TaFeAs (tantalum iron arsenide) (Pnma), Mo atom occupying a Ta lattice site, 1 out of 8 / DFT-r2SCAN / substitution energy 0.89 eV
6H-ZnS (P63mc), Be substituting for Zn (site 2 of 3), 1 in 18 / DFT-PBEsol / substitution energy -0.40 eV
Sb2AsS2 (C2/m), Pt atom occupying a Sb lattice site (3-fold site), 1 out of 12 / r2SCAN+D3(BJ)-ATM+SOC (remark: doubtful: it includes the strain energy of another functional's geometry) / substitution energy 1.04 eV
intermetallic BaAuZnIn (R3m), Ge atom occupying an In lattice site, 1 out of 8 / DFT-r2SCAN / substitution energy 0.26 eV
CdSnZnO3 (P21/m), Cu substituting for Zn, 1 in 4 / DFT (LDA) (remark: doubtful: it includes the strain energy of another functional's geometry) / substitution energy 1.93 eV
C11b MoGe2, vanadium atom occupying a Mo lattice site, 1 out of 9 / r2SCAN+rVV10 / substitution energy 0.04 eV
Nb7Mo (I4/mmm), Re substituting for Mo, 1 in 4 / r2SCAN+SOC (remark: doubtful: it includes the strain energy of another functional's geometry) / substitution energy -0.66 eV
intermetallic Hf3FePt12 (P4/mmm), Ta atom occupying a Hf lattice site (site 1 of 2), 1 out of 6 / DFT-r2SCAN / substitution energy 1.77 eV
Zr6FeBi2 (P31m), Sn substituting for Bi, 1 in 6 / DFT-HSE06 (remark: doubtful: a reported test of magnetic order or of stability may not show what is said of it) / substitution energy -0.54 eV
NiAs-type AlP (P63/mmc), O atom occupying a P lattice site, 1 out of 24 / WC (remark: doubtful: it includes the strain energy of another functional's geometry) / substitution energy -2.87 eV
EuKSiS4 (P21/m), Sb atom occupying a Si lattice site, 1 out of 4 / DFT-r2SCAN (remark: doubtful: it includes the strain energy of another functional's geometry) / substitution energy 1.61 eV
intermetallic Ni3Cu (C2/m), Cd atom occupying a Cu lattice site, 1 out of 9 / DFT-r2SCAN / substitution energy 0.71 eV